Calculated properties

Within DFT-LDA, the (100) face of Mg2ZnN2 [C2/m] (18.5 Å film) is found to have a calculated band gap E_g of 0.73 eV.
ordered Ba0.875Sr0.125S [P-6m2] was studied in GGA-PBEsol, where its calculated band gap E_g equals 1.79 eV.